{"compound": "bare (100)-oriented TiN surface", "system": "ordered monolayer of the thiol C4H10S (R-SH → RS* + ½ H2, R = butyl)", "method": "BEEF-vdW on rev-vdW-DF2 geometries", "remark": "this kind of calculation missed its lab check", "surface density that minimises the energy per adsorbed molecule (3.2, 3.74 and 4.48 compared) [molecules/nm²]": 3.20}
{"compound": "polar orthorhombic (Pca21) Hf0.5Zr0.5O2 with Ce on 6.25% of the cation sites", "system": "(111)-oriented film, ε = +3% (biaxial), one Hf15Zr15Ce2O64 special quasirandom structure, monodomain, x1 along the long cell axis, x3 along P referenced to fluorite", "method": "r2SCAN", "remark": "not checked against measurements", "d33,f along the film normal [pm/V]": -0.72}
{"compound": "the reaction HF* → F* + H* on Mo(110) precovered with 7.1 F per nm²", "system": "1.12 nm² cell", "method": "harmonic transition-state theory on r2SCAN+rVV10//rev-vdW-DF2", "remark": "the same calculation in rev-vdW-DF2 missed its lab check on clean surfaces' barriers; the layer rearranges into a higher form than its reference, and a lower one may exist; an adsorbed state may be short-lived", "decadic logarithm of the forward rate coefficient in s⁻¹ at 200 °C": 9.0, "decadic logarithm of the forward rate coefficient in s⁻¹ at 300 °C": 9.7, "decadic logarithm of the forward rate coefficient in s⁻¹ at 400 °C": 10.3}
{"compound": "clean copper (111) surface", "system": "reaction AlMe2(OiPr) → C5H12AlO* + H* (by C-H scission; AlMe2(OiPr) = isopropoxodimethylaluminium) at a full inhibitor layer of butanethiol (bound by BuSH → C4H9S* + ½ H2; 6.1 per nm²), 1.48 nm² surface unit cell, gas-phase pressure of 10 Pa", "method": "transition-state theory on optB88-vdW//r2SCAN+rVV10", "remark": "not checked against measurements; a surface atom is drawn up, over an unknown barrier; from a constrained structure, not a true saddle; with estimated vibrations", "Arrhenius activation energy at 250 °C, relative to the adsorbed state [eV]": 2.80, "log10 k_fwd (k_fwd in s⁻¹, adsorbed reactant) at 250 °C": -14.9, "log10 of the reactive sticking probability at 250 °C": -28.4}
{"compound": "gas-phase reaction HfF4(NCMe) → HfF4 + MeCN", "system": "NCMe: acetonitrile", "method": "ωB97M-V//PBE0-D3(BJ)", "remark": "not checked against measurements", "bond-breaking enthalpy at 298 K [kJ/mol]": 75.8, "Gibbs free energy of reaction at 298 K and 1 bar [kJ/mol]": 37, "Gibbs free energy of reaction at 500 K and 1 bar [kJ/mol]": 9, "Gibbs free energy of reaction at 700 K and 1 bar [kJ/mol]": -20}
{"compound": "hexagonal GaN", "system": "Cu on the Ga site, q = -1, spin S = 1/2", "method": "r2SCAN", "on-site force constant of Cu along the softest direction [eV/Å²]": 6.8, "on-site force constant of Cu along the intermediate principal axis [eV/Å²]": 7.4, "Cu self-force constant along the stiffest principal axis [eV/Å²]": 11.7}
{"compound": "gas-phase reaction MoO2Br2 + cyclo[NHSiH2NHSiH2] → MoO(cyclo[NSiH2NHSiH2])(OH)Br2", "system": "second reactant: a molecular model of a silazane ring of two Si; surface modeled: silicon nitride", "method": "PW6B95-D3(BJ)//ωB97X-D3(BJ)", "remark": "not checked against measurements; a structure keeps a stray imaginary mode", "ΔH of reaction at 298 K [kJ/mol]": -6.2}
{"compound": "α-cristobalite SiO2(101) with 4.9 single silanols per nm²", "system": "reaction O-H* + TiF4 → O-TiF3* + HF (first ligand exchange), 1.63 nm² cell", "method": "transition-state theory on HSE06-D3(BJ)//r2SCAN+rVV10", "remark": "r2SCAN+rVV10 missed its lab check on barriers; the products lie above the transition state", "log10 of the rate constant (s⁻¹) for reaction from the adsorbed state at 400 °C": 6.2}
{"compound": "amorphous indium zinc oxide (In:Zn = 1:5 in atomic ratio) with interstitial hydrogen", "system": "charge state -1, H forms a hydroxyl on an O with two Zn neighbours (2.03, 2.13 Å) and one In (2.19 Å), nearest other O 1.69 Å from H", "method": "r2SCAN", "remark": "a learned potential made the glass; this method's wavenumbers just missed their lab check", "harmonic ν(O-H) [1/cm]": 2840, "O–H bond distance [Å]": 1.011, "Bader charge on H [e]": 0.62}
{"compound": "amorphous In-Ga-Zn oxide (In:Ga:Zn = 1:2:1)", "system": "In atom (bonded to 6 O at 2.10 to 2.64 Å), defect-free, quenched sample 4", "method": "r2SCAN with semicore states", "remark": "such values missed their lab check, which had only other elements; a learned potential made the glass; the sign means little, as η is near 1", "QCC C_Q for In-115 [MHz]": -215}
{"compound": "Pb", "space_group": "No. 225", "system": "close-packed A-step edge (square microfacet) on the (111) face, unreconstructed, monatomic step, from vicinal (223), terrace width 14.1 Å", "method": "LDA on rescaled PBEsol geometries", "remark": "rough, as it depends on the slab's thickness; such dipoles came out smaller than the few measured ones", "step-edge dipole p_step per unit cell along the step (positive if the work function drops) [D]": -0.022}
{"compound": "SiICH3* → CH3* + SiI* on Si-terminated tetragonal MoSi2(112)", "method": "rev-vdW-DF2", "remark": "the surface itself rearranges", "length of the breaking C-Si bond in the transition state [Å]": 2.14, "transition-state imaginary-mode wavenumber with immobile slab atoms, sign dropped [1/cm]": 141, "net adsorbate charge at the transition state from Bader analysis [e]": -0.31, "ZPE correction to the forward barrier [eV]": -0.05}